Simulation summary

Q: What does B3LYP-D4/C-PCM with 12 explicit outer waters give for the [MoO3(C2H3O2)2(H2O)]²⁻ anion in water (octahedral, singlet, ligand bound by 2 carboxyl O; ligand, in any protonation state: acetate)?
A: The average Mo–O(carboxyl) bond length is 2.217 Å, the ⟨r(Mo–O_oxo)⟩ is 1.747 Å, the mean Mo–O(H2O) bond length is 2.281 Å, the count of donated hydrogen bonds to outer-sphere water is 0.00 and the number of hydrogen bonds accepted from outer-sphere water molecules is 10.

Task: estimate the B3LYP-D4/C-PCM with 12 explicit outer waters result for the water-solvated [MoO2(C6H4NO2)(OH)(H2O)] complex (octahedral, singlet, ligand bound by 1 carboxyl O and 1 ring N; ligand, in any protonation state: picolinate) (remark: a structure keeps a stray imaginary mode).
Answer: average Mo–O(carboxyl) bond length 2.063 Å, average distance from molybdenum to the nitrogen donor in the ligand's ring 2.321 Å, ⟨r(Mo–O_oxo)⟩ 1.716 Å, average Mo–OH bond length 1.874 Å, mean Mo–O(H2O) bond length 2.258 Å and count of donated hydrogen bonds to outer-sphere water 3

Q: What does B3LYP-D4/C-PCM with 12 explicit outer waters give for the water-solvated [MoO2(C3H3O4)2(H2O)] complex (octahedral, singlet, ligand bound by 3 carboxyl O, protonated at carboxyl O ×2; ligand, in any protonation state: malonate) (remark: a species often fell apart among outer waters)?
A: The average Mo–O(carboxyl) bond length is 2.072 Å, the ⟨r(Mo–O_oxo)⟩ is 1.696 Å, the mean Mo–O(H2O) bond length is 2.257 Å, the count of donated hydrogen bonds to outer-sphere water is 3 and the number of hydrogen bonds accepted from outer-sphere water molecules is 5.